Simulation summary

According to r2SCAN+rVV10, CaRe3(OH)3S4·3H2O (P-3) has a magnitude of e²qQ/h at the Re site of 541 MHz and a frequency of the uppermost Re NQR line of 161 MHz.
At the r2SCAN meta-GGA level, Ca3Cu2Ga7 (R-3m) shows a spectral width of the hyperbolic regime of 0.00 eV and an average interband contribution to Im(ε) in the 800–2500 nm range of 44.
At the r2SCAN+rVV10 level, NH4TiOF3 (Pma2) shows a hole mass along the a-axis of 0.97 m_0 and a hole effective mass along c of 2.8 m_0.
According to r2SCAN meta-GGA, Zr3Ti3GaSb2 (P-62m) has a shortest Ti–Ga distance of 2.59 angstrom, a shortest Ti–Sb distance of 2.86 angstrom and a shortest Zr–Ga distance of 2.89 angstrom.
At the r2SCAN meta-GGA level, Rh2Be7 (Cmcm) shows a number of interstitial electrons per formula unit of 3.98.
At the r2SCAN meta-GGA level, CaS2 (I4/mcm) shows a G-modulus of 37.9 GPa, a Young's modulus of elasticity of 94.0 GPa, a lateral contraction ratio ν of 0.24, a ρ_calc of 2.75 g/cm^3, a modulus of hydrostatic compression of 59.5 GPa and a universal anisotropy factor AU of 1.4.
At the r2SCAN+rVV10 level, germanium monophosphide (P-3m1) shows a Ge-site Vzz of -5.09 ×10²¹ V/m², a Ge quadrupolar asymmetry parameter ηQ of 0.00, a magnitude of e²qQ/h at the Ge site of 24.1 MHz, a frequency of the uppermost Ge NQR line of 4.02 MHz, a P-site Vzz of 5.50 ×10²¹ V/m² and a P quadrupolar asymmetry parameter ηQ of 0.00.
According to r2SCAN meta-GGA, 9R elemental lithium has an ε″ (interband, 0.5 eV) of 0.51, an ε″ (interband, 0.75 eV) of 2.1, an ε″ (interband, 1 eV) of 4.1, an ε″ (interband, 1.25 eV) of 2.9, an ε″ (interband, 1.5 eV) of 1.9 and an ε″ (interband, 2 eV) of 0.79.
According to r2SCAN+rVV10 shifted to the HSE06 gap, K3Ag3CdBr8 (R-3m) has an ordinary refractive index at 589 nm of 1.90 and a real part of the refractive index for E ∥ c at 589 nm of 1.87.
According to r2SCAN meta-GGA, CsNa5Au2 (Immm) has a ΔHf of -0.20 eV/atom.
At the r2SCAN meta-GGA level, ScRh4CuGa2 (P4/mmm) shows a worst-axis ρ0λ of 18.9 ×10⁻¹⁶ Ω m².
According to r2SCAN meta-GGA, Co5Ir (P-62m) has a magnetization of 1.66 T and a spin polarization P at the Fermi energy of -64 %.
At the r2SCAN meta-GGA level, Sr2MgIn3 (Fmmm) shows a worst-axis ρ0λ of 47.5 ×10⁻¹⁶ Ω m².
According to r2SCAN meta-GGA, YMg5Pd (Cmcm) has a CIE 1976 lightness of 88, an a* coordinate in CIELAB color space of 0.00, a CIELAB b* of 1 and a C* value in CIELAB color space of 1.
According to r2SCAN+rVV10, Cu2HgSnTe2S2 (Fmm2) has a worst-axis ρ0λ of 627 ×10⁻¹⁶ Ω m².
According to r2SCAN meta-GGA, CaCu2ZnAl (Imm2) has a magnitude of e²qQ/h at the Zn site of 9.61 MHz, a frequency of the uppermost Zn NQR line of 2.73 MHz, an Al-site Vzz of -0.92 ×10²¹ V/m², an Al quadrupolar asymmetry parameter ηQ of 0.46, a magnitude of e²qQ/h at the Al site of 3.26 MHz and a frequency of the uppermost Al NQR line of 0.943 MHz.
At the r2SCAN+rVV10 level, C15H11Br2MnN3 (C2/c) shows an electron effective mass along b of 6.8 m_0 and a me* along a of 15 m_0.
At the r2SCAN meta-GGA level, MoRhIr2 (Ama2) shows an ε″ (interband, 3 eV) of 41 and an ε″ (interband, 5 eV) of 10.
At the r2SCAN+rVV10 level, C12H8AgN3O3S (P-1) shows an electron effective mass me* at 6° from a of 3.9 m_0 and an electron mass 22° off the [111] direction of 11 m_0.
At the r2SCAN meta-GGA level, La2YHfP4 (P2/m) shows a reflectance at a wavelength of 450 nm of 38 %, a reflectance at a wavelength of 550 nm of 36 %, a reflectance at a wavelength of 633 nm of 35 % and a reflectance at a wavelength of 650 nm of 34 %.
At the r2SCAN meta-GGA level, La6MgAg5 (Immm) shows a 5d orbital population per La atom (occupied states) of 2.3, a centroid of the occupied La 5d PDOS (EF = 0) of -1.57 eV, a 4f orbital population per La atom (occupied states) of 0.1, a centroid of the occupied La 4f PDOS (EF = 0) of -1.33 eV, a 4d orbital population per Ag atom (occupied states) of 9.7 and a centroid of the occupied Ag 4d PDOS (EF = 0) of -5.04 eV.
According to r2SCAN shifted to the HSE06 gap+SOC, RbPbBr3 (Pnma) has a refractive index in the long-wavelength limit of 2.05, a high-frequency dielectric constant of 4.19, a refractive index n (λ = 589 nm) of 2.15, a long-wavelength Δn of 0.079, a birefringence at 589 nm of 0.096 and an Abbe number (νd) of 12.
According to r2SCAN meta-GGA, Ti2NiPd (Pm) has a mean Bader basin volume V_Bader of Ti of 10.6 Å^3, a mean Bader basin volume V_Bader of Ni of 16.9 Å^3 and a mean Bader basin volume V_Bader of Pd of 19.9 Å^3.
According to r2SCAN+rVV10, RbK4I5 (I4/mmm) has an energy above the hull (EAH) of 3 meV/atom, a cohesive energy Ec of 2.87 eV/atom, a ρ_calc of 3.29 g/cm^3 and a heat of formation with spin-orbit effects included of -1.679 eV/atom.